## CaMg2Pt (Cmcm)
SCAN results
density of states within about 0.2 eV of the Fermi level: 0.555 states/eV per atom

## Ta4ZnSnC2 (P-6m2)
mBEEF results
density of states within about 0.2 eV of the Fermi level: 0.505 states/eV per atom